Compound	Space group	Case	Method	Result
SnRh6W	P4/mmm	(113) face	r²SCAN	work function 4.66 eV
CuSn2As3	Cc	-	r²SCAN, with independent particles	film's extinction coefficient k at 365 nm 2.11; film's refractive index n at 365 nm 3.14
scheelite ZrGeO4	-	-	HSE	energy of formation -2.66 eV per atom
BiIn2	P63/mmc	-	LDA	bulk modulus 48 GPa